Simulation summary

## gaseous CrO2Me2, name: dimethyldioxochromium
ωB97M-V//ωB97X-D3(BJ) results
E(cation//rearranged cation) − E(cation//neutral): -3.19 eV
ΔE$_{relax}$ (anion, neutral geometry → anion geometry): -0.47 eV

## gaseous In(O2CH)2, name: bis(formato)indium
ωB97M-V//ωB97X-D3(BJ) results
energy of the optimised cation relative to the vertically ionised molecule: -1.24 eV
ΔE$_{relax}$ (anion, neutral geometry → anion geometry): -0.76 eV

## gaseous Rh(O)H2, name: dihydridooxorhodium
ωB97M-V//ωB97X-D3(BJ) results
E(cation//rearranged cation) − E(cation//neutral): -0.98 eV
ΔE$_{relax}$ (anion, neutral geometry → anion geometry): -0.13 eV

## gaseous Se(NMe2)2, name: bis(dimethylamido)selenium
ωB97M-V//ωB97X-D3(BJ) results
energy of the optimised cation relative to the vertically ionised molecule: -0.82 eV

## gaseous AgO, name: silver monoxide
ωB97M-V//ωB97X-D3(BJ) results
energy of the optimised cation relative to the vertically ionised molecule: -0.18 eV
ΔE$_{relax}$ (anion, neutral geometry → anion geometry): -0.05 eV

## gaseous B(SH), name: (sulfanyl)boron
ωB97M-V//ωB97X-D3(BJ) results
energy of the optimised cation relative to the vertically ionised molecule: -0.15 eV
ΔE$_{relax}$ (anion, neutral geometry → anion geometry): -0.26 eV

## gaseous GeF2(NH2), name: amidodifluorogermanium
ωB97M-V//ωB97X-D3(BJ) results
energy of the optimised cation relative to the vertically ionised molecule: -1.20 eV
ΔE$_{relax}$ (anion, neutral geometry → anion geometry): -0.82 eV

## gaseous HfCp(NMe2)3, name: (cyclopentadienyl)tris(dimethylamido)hafnium
ωB97M-V//ωB97X-D3(BJ) results
energy of the optimised cation relative to the vertically ionised molecule: -0.45 eV

## gaseous GeEt, name: ethylgermanium
ωB97M-V//ωB97X-D3(BJ) results
energy of the optimised cation relative to the vertically ionised molecule: -0.14 eV
ΔE$_{relax}$ (anion, neutral geometry → anion geometry): -0.05 eV

## gaseous InHCl, name: chlorohydridoindium
ωB97M-V//ωB97X-D3(BJ) results
energy of the optimised cation relative to the vertically ionised molecule: -1.13 eV
ΔE$_{relax}$ (anion, neutral geometry → anion geometry): -0.47 eV

## gaseous BF2I, name: difluoroiodoborane
ωB97M-V//ωB97X-D3(BJ) results
energy of the optimised cation relative to the vertically ionised molecule: -0.22 eV

## gaseous Mo(CO)2(N2), name: dicarbonyl(dinitrogen)molybdenum
ωB97M-V//ωB97X-D3(BJ) results
remark: a ground state's spin is unsure
energy of the optimised cation relative to the vertically ionised molecule: -0.41 eV

## gaseous SiCl3(OMe), name: trichloro(methoxy)silane
ωB97M-V//ωB97X-D3(BJ) results
energy of the optimised cation relative to the vertically ionised molecule: -0.69 eV

## gaseous RhCp(CO)(N2), name: carbonyl(cyclopentadienyl)(dinitrogen)rhodium
ωB97M-V//ωB97X-D3(BJ) results
energy of the optimised cation relative to the vertically ionised molecule: -0.31 eV

## gaseous RuF2Cl, name: chlorodifluororuthenium
ωB97M-V//ωB97X-D3(BJ) results
remark: a ground state's spin is unsure
energy of the optimised cation relative to the vertically ionised molecule: -0.13 eV

## gaseous SiOF2, name: difluorooxosilicon
ωB97M-V//ωB97X-D3(BJ) results
energy of the optimised cation relative to the vertically ionised molecule: -0.58 eV
ΔE$_{relax}$ (anion, neutral geometry → anion geometry): -0.98 eV

## gaseous BCl2(NEt2), name: dichloro(diethylamino)borane
ωB97M-V//ωB97X-D3(BJ) results
energy of the optimised cation relative to the vertically ionised molecule: -0.38 eV

## gaseous AlHFCl, name: chlorofluorohydridoaluminium
ωB97M-V//ωB97X-D3(BJ) results
energy of the optimised cation relative to the vertically ionised molecule: -0.65 eV

## gaseous MnH2, name: manganese dihydride
ωB97M-V//ωB97X-D3(BJ) results
E(cation//rearranged cation) − E(cation//neutral): -1.69 eV
ΔE$_{relax}$ (anion, neutral geometry → anion geometry): 0.00 eV

## gaseous TaCl2(OEt), name: dichloro(ethoxo)tantalum
ωB97M-V//ωB97X-D3(BJ) results
remark: spin-contaminated
energy of the optimised cation relative to the vertically ionised molecule: -0.14 eV
ΔE$_{relax}$ (anion, neutral geometry → anion geometry): -0.22 eV

## gaseous SiF2(SMe), name: difluoro(methanethiolato)silicon
ωB97M-V//ωB97X-D3(BJ) results
energy of the optimised cation relative to the vertically ionised molecule: -1.27 eV
ΔE$_{relax}$ (anion, neutral geometry → anion geometry): -0.84 eV

## gaseous MoO2S, name: dioxosulfidomolybdenum
ωB97M-V//ωB97X-D3(BJ) results
energy of the optimised cation relative to the vertically ionised molecule: -0.30 eV
ΔE$_{relax}$ (anion, neutral geometry → anion geometry): -0.28 eV

## gaseous PPhCl2, name: dichloro(phenyl)phosphine
ωB97M-V//ωB97X-D3(BJ) results
energy of the optimised cation relative to the vertically ionised molecule: -0.84 eV
ΔE$_{relax}$ (anion, neutral geometry → anion geometry): -0.96 eV

## gaseous CF2ClI, name: chlorodifluoroiodomethane
ωB97M-V//ωB97X-D3(BJ) results
energy of the optimised cation relative to the vertically ionised molecule: -0.23 eV
ΔE$_{relax}$ (anion, neutral geometry → anion geometry): -1.18 eV